Simulation summary

r²SCAN run on Zr₆ON₅ (space group C2/m) finished: formation energy = -2.06 eV per atom
r²SCAN run on Ca2V2O7 (space group P-1) finished: formation energy = -3.02 eV per atom; vs experiment: formation enthalpy -3088.6 kJ/mol (298 K)